DFT results

Formula	Space group	Case	Functional	κ_lat (a axis) [W/m-K]	κ_lat (b axis) [W/m-K]	κ_L along c [W/m-K]
CaYBiSe4	P2/m	at a temperature of 300 K	r²SCAN+rVV10	3.2	4.4	2.6